Compound  Symmetry  System  Functional  Work function [eV]
monoclinic Ir2Sn3 (010) surface  C2/c, monoclinic  6.0 Å thick  r²SCAN  4.52